Calculated properties

| Crystal | Case | Functional | Remark | Arrhenius activation energy of molecular desorption (250 °C) [eV] | Log10 of the rate constant of molecular desorption in s⁻¹ (150 °C) | Log10 of the rate constant of molecular desorption in s⁻¹ (250 °C) | Log10 of the rate constant of molecular desorption in s⁻¹ (350 °C) |
|---|---|---|---|---|---|---|---|
| amorphous SiO2 surface bearing 4.1 OH groups per nm² | bis(ethylcyclopentadienyl)ruthenium adsorbed on a full inhibitor layer of acetic acid (bound by AcOH + OH* → C2H3O2* + H2O; 3.4 per nm²), less one molecule per cell,, 1.45 nm² cell | transition-state theory on HSE06-D3(BJ)//r2SCAN+rVV10 | not checked against measurements; one patch of a glass that a learned potential made; the slab has a lower form; with estimated vibrations | 0.73 | 9.5 | 11.2 | 12.3 |